Computed values

Calculations on cubic barium calcium tungsten oxide (biaxially strained by -0.8% in the (001) plane) with GGA-PBEsol (remark: doubtful) yield an electron effective mass m* of 0.79 m_e.

With GGA-PBEsol, we obtain for SrGa2TiO6 (R32) an electron effective mass m* of 1.10 m_e.

With GLLB-SC, we obtain for 2H-CuScO2 (P63/mmc) an electron effective mass m* of 0.75 m_e.

Calculations on ordered SnS1.5Se0.5 (Imm2) (uniaxial strain ∥ [100]: -1.2%) with GLLB-SC yield an electron effective mass m* of 0.41 m_e.

With GGA-PBEsol, we obtain for ordered AlP0.4As0.6 (R3m) an electron effective mass m* of 0.32 m_e.

Calculations on Ga6Al2NP7 (Pm) with GGA-PBE yield an electron effective mass m* of 0.15 m_e.

With LDA, we obtain for Pb2InSbO6 (P4/mmm) an electron effective mass m* of 0.32 m_e.

With GGA-PBEsol, we obtain for ordered W0.5Mo0.5O3 (P2_1) (uniaxial strain ∥ [010]: -2.25%) (remark: doubtful) an electron effective mass m* of 0.66 m_e.